cubic Y2O3 (space group Ia-3), N on O's site next to a vacancy of Y, charge -1, spin 1/2, on the Y site with 6 O at a mean 2.28 Å, about C1 symmetry, nucleus: Y with 6 O at 2.24 to 2.33 Å, 5.0 Å from the atom with the most spin by HSE06 (remark: this charge is never the stable one; the isotropic part lacks core polarization) -> yttrium-89 principal hyperfine coupling closest to zero -1.69 MHz, ⁸⁹Y hyperfine A-tensor eigenvalue of second-largest magnitude -1.71 MHz, yttrium-89 principal hyperfine coupling of greatest magnitude -2.32 MHz